First-principles data

compound & functional & work of separation W$_{sep}$ [J m-2] & shortest nearest-neighbor distance across the interface [Å] & interface dipole barrier [eV] \\
\hline
Fm-3m NaH(100) on Pm-3m Ca3BiN(100) & r2SCAN+rVV10 & 0.541 & 2.34 & -0.321 \\
KI (100)/ScAlN$_{2}$ (110) [wurtzite (10-10)], lattice match 3 & r2SCAN+rVV10 & 0.772 & 2.68 & -0.393 \\